compound & symmetry & case & theory & remark & effective mass of electrons [m₀] \\
\hline
GaAlBP3 & Cm & on the lattice of GaAlBAs3 & HSE03 & doubtful & 0.31 \\